{"compound": "Bi2Te3", "system": "neutral Te vacancy (site 3 of 3) in a sheet, 30-atom cell", "method": "r²SCAN+D3(BJ)", "ionization energy [eV]": 5.0}
{"compound": "barium disilicide (BaSi2)", "space_group": "C2/m", "system": "(010)-oriented surface, 8.3-Å-thick slab", "method": "GGA-PBEsol", "specific surface energy [J/m²]": 0.7}
{"compound": "germanium monotelluride (GeTe)", "space_group": "R-3m", "system": "two-dimensional structure, 1L", "method": "HSE", "E_vac − E_CBM [eV]": 3.7, "measured": "GeTe (R3m): electron affinity 4.2 eV (2e+20 carriers per cm³, from Al-Al2O3-GeTe junction, tunnelling)"}
{"compound": "InAl2AsSb2", "space_group": "P1", "system": "neutral O interstitial defect, relative to the pure elements, supercell of 48 atoms", "method": "HSE", "remark": "doubtful: it includes the strain energy of another functional's geometry", "defect formation energy [eV]": -1.3}